Computed values

1. tetragonal ordered Mg0.2Zn0.8O (I-4), (001)-plane biaxial strain: -2%: PBEsol electron effective mass 0.19 m_0
2. trigonal Al3As2Sb (P3m1): LDA (VWN) electron effective mass 0.09 m_0
3. trigonal Pb2SbCl (P3m1): PBEsol electron effective mass 0.32 m_0
4. rhombohedral GaBN2 (R3m): MS2 electron effective mass 0.44 m_0
5. trigonal Hf2GeO6 (P-3m1): TPSS electron effective mass 0.82 m_0
6. rhombohedral NbTaAgLiO6 (R3), -1% axial strain in the [1-100] direction: PBE electron effective mass 1.18 m_0
7. GeSi5C6 (P31m): LDA electron effective mass 0.34 m_0
8. trigonal MoZrCaO6 (P312): PBE electron effective mass 2.01 m_0
9. YLuO3 (R32): r2SCAN+rVV10 electron effective mass 0.46 m_0
10. monoclinic Ti2SrBaO6 (Pm), (100)-plane biaxial strain: +1.6%: vdW-DF-cx electron effective mass 0.59 m_0
11. rhombohedral Al2GaInP4 (R3m), +0.75% axial strain in the [0001] direction: PBEsol electron effective mass 0.35 m_0
12. tetragonal ZrSc2SrO6 (I-42m): PBEsol electron effective mass 5.96 m_0
13. tetragonal perovskite HfSrO3: PBE electron effective mass 0.63 m_0
14. orthorhombic ZrHf2SiO8 (Cmmm): PBEsol electron effective mass 0.94 m_0
15. LaBiAl2O6 (I-42m), -0.5% uniaxial strain along [001]: r2SCAN electron effective mass 0.31 m_0
16. Sc3GaO6 (R3), +1.5% biaxial strain in the (11-20) plane: r2SCAN (remark: doubtful) electron effective mass 1.80 m_0
17. tetragonal Ti2ZrBa3O9 (P4/mmm), [100]–[001] shear strain: +3%: r2SCAN electron effective mass 0.71 m_0
18. tetragonal SnZrSr2O6 (P4/m): LAK electron effective mass 0.46 m_0
19. ScAl3N4 (Cm), +1% biaxial strain in the (100) plane: GLLB-SC electron effective mass 0.33 m_0
20. SnGeO4 (P21/c), +1% biaxial strain in the (001) plane: PBE electron effective mass 0.17 m_0
21. monoclinic Ga3AsP2O12 (C2), (001)-plane biaxial strain: +1.6%: PBEsol electron effective mass 0.60 m_0
22. monoclinic SnSSe (C2/m): r2SCAN+D3(BJ) (remark: doubtful) electron effective mass 0.52 m_0
23. tetragonal Mg6N2PSb (P4/mmm): PBE+D3(BJ) (remark: doubtful) electron effective mass 0.24 m_0
24. cubic AlF3: r2SCAN+D3(BJ) electron effective mass 0.57 m_0